Simulation summary

crystal, space group, system, functional, result
Tm₂CaTe₄, "P2/m, no. 10", (111) slab, r2SCAN meta-GGA, specific surface energy 0.4 J/m^2
Cd₉Ag₂Ca, "I4₁/amd, no. 141", -, r2SCAN meta-GGA, formation energy from the elements -0.1 eV per atom